Simulation summary

* CrOCl (Pmmn), transition: Curie: r²SCAN+U+rVV10 fit to orders, mean field mean-field T_C from exchange constants fitted to the energies of magnetic configurations 127 K